Simulation summary

| crystal | symmetry | case | method | result |
|---|---|---|---|---|
| TaRh<sub>2</sub>Zn | I4/mmm | Ga<sub>Zn</sub> center, 1 in 8 | PBEsol | substitution energy -0.42 eV |
| MgAg<sub>3</sub>Zn<sub>3</sub>(0001) slab | P6<sub>3</sub>/m | 9.0 Å film | HSE06 | work function 4.45 eV |